Calculated properties

ScCo4Sb2 (P42/mnm), (100) surface, 3.6 Å film | hybrid DFT (HSE06) | work function 4.32 eV
hexagonal Ru$_7$Ni$_3$ (No. 187), Co substitutional on Ru (site 2 of 4), with 4.76% cobalt | TASK | density of states within about 0.4 eV of the Fermi level 1.034 states/eV per atom | spin polarisation near the Fermi level -29.40 % | net spin moment of the cell 9.57 μB | largest spin moment on one atom 1.835 μB
β-niobium subcarbide (10$\bar{1}$0) surface (No. 162), 10.9 Å thick film | rev-vdW-DF2 | density of states within about 0.2 eV of the Fermi level 0.588 states/eV per atom
trigonal SrLaPt$_2$As$_2$ (11$\bar{2}$0) surface (No. 164), 6.4 Å thick film | DFT (r2SCAN) | work function 3.90 eV
monoclinic InGaTe$_3$ (001) surface (No. 14), 22.1 Å thick film | DFT (PBEsol) | ionization potential 4.99 eV
monoclinic CsClF$_2$ (010) surface (No. 12), 12.1 Å thick film | DFT (r2SCAN) | mean distance to the nearest neighbour 2.137 Å | distance between the film's outermost nuclei 9.588 Å | shortest distance between two atoms 1.866 Å
tetragonal Pb$_3$SnSe$_3$Te (110) surface (No. 99), 6.3 Å thick film | DFT (r2SCAN) | surface energy 0.15 J/m2
LiTaCoGa (F-43m), Nb substituting for Ta, 1 in 8 | DFT (r2SCAN) | lattice constant a 5.872 Å | mean distance from the doped site to its 8 nearest neighbours 2.541 Å | change in volume per atom 0.086 %
tetragonal ZrTiPt$_2$Si$_2$ (No. 115), Ge substitutional on Si (site 2 of 2), 1/8 substitution | DFT (r2SCAN) | substitution energy 0.06 eV
monoclinic Ir$_3$Cu (No. 12), neutral Cu-on-Ir antisite (next to 4 Cu and 8 Ir), 36-atom supercell | DFT (r2SCAN) | mean outward shift of the defect site's first shell of neighbours -0.004 Å | largest shift of a host atom 0.025 Å
cubic Mn$_2$VSi (No. 216) | DFT (r2SCAN) (remark: doubtful) | energy of mixing from Mn3Si and V3Si in the Fm-3m structure -18.56 meV/atom
tetragonal perovskite strontium hafnate, Ta substitutional on Hf, with 12.5% tantalum | AM05 (remark: doubtful) | net spin moment of the cell 0.259 μB | largest spin moment on one atom 0.102 μB